First-principles data

the gas-phase protolysis TaH3Cp2 + CH3CH2OH → TaH2(CH3CH2O)Cp2 + H2 was studied in ωB97X-D3(BJ), where its internuclear separation of the reacting Ta–H bond in the first reactant equals 1.77 Å, its Ta-H Mayer BO (reacting bond, reactant 1) equals 0.92, its Ta Hirshfeld charge (first reactant) equals 0.25 e, its length of the hydrogen–oxygen bond that reacts in the second reactant equals 0.96 Å and its H-O Mayer BO (reacting bond, reactant 2) equals 0.98.
the gas-phase formation of TaH2(CH3)3 and SiH3Cl from TaH(CH3)3Cl and SiH4 via ligand exchange was studied in ωB97X-D3(BJ), where its Ta-H bond length in the first product (bond formed by the reaction) equals 1.77 Å, its Mayer bond order of the new Ta-H bond in the first product equals 0.97, its Ta Hirshfeld charge (first product) equals 0.64 e, its d(Si–Cl) of the new bond in the second product equals 2.05 Å, its Si–Cl Mayer bond order in the second product (new bond) equals 1.13 and its net charge on Si in the second product from Hirshfeld population analysis equals 0.34 e.
the reactant complex of the gas-phase abstraction TaH3Cp2 + O → TaH2Cp2 + OH (triplet) was studied in ωB97X-D3(BJ), where its length of the Ta–H bond that is cleaved in the reaction equals 1.75 Å, its MBO(Ta–H) for the bond broken during the reaction equals 0.85, its O-H internuclear distance for the bond formed in going from reactants to products equals 2.57 Å and its Mayer bond order (MBO) of the O–H bond created during the reaction equals 0.00.